{"formula": "Na4SrAs2", "sg": "R-3m", "xc": "DFT-HSE06", "calculated smallest direct gap [eV]": 1.113}